First-principles data

Crystal	Symmetry	Theory	Formation energy [eV/atom]
AcBeGe	P63/mmc	r²SCAN	-0.59